Simulation summary

CsHS (P21/m) (+1% biaxial strain in the (010) plane, other dimensions held) was studied in r²SCAN, where its lowest q = 0 optical phonon frequency ν_opt (minus sign if imaginary) equals 23.09 cm⁻¹, its mean clamped-ion dielectric constant equals 2.658 and its long-wavelength refractive index n∞ averaged over polarisation directions equals 1.630.

Within HSE, SrSi2-type BaSi2 (-2% (111) biaxial strain) is found to have a lowest q = 0 optical phonon frequency ν_opt (minus sign if imaginary) of 58.38 cm⁻¹.

ZrHfNb2N4 (P3m1, trigonal) was studied in GGA-PBEsol, where its lowest q = 0 optical phonon frequency ν_opt (minus sign if imaginary) equals 101.3 cm⁻¹, its basal-plane ρe-ph at room temperature equals 65.10 uOhm cm, its c-axis ρe-ph at room temperature equals 39.29 uOhm cm, its dimensionless electron–phonon coupling λel-ph equals 0.556 and its electron mean free path at room temperature equals 4.236 nm.

Within MACE-MPA-0 (machine-learned potential), Sc5C3N (P63mc, hexagonal) is found to have a lowest q = 0 optical phonon frequency ν_opt (minus sign if imaginary) of 60.95 cm⁻¹.